Calculated properties

| Compound | Space group | Method | Electron density of states mass [m_e] | Effective density of conduction states at 300 K [per cm³] | Distance to the next conduction band of its spin [eV] | Distance to the conduction bottom of the other spin [eV] | Hole mass [m_e] | Hole density of states mass [m_e] |
|---|---|---|---|---|---|---|---|---|
| Tl2LaMnBr8 | P-1 | r2SCAN+U+rVV10 | 1.4 | 4e+19 | 3.23 | 2.77 | 1.6 | 2.1 |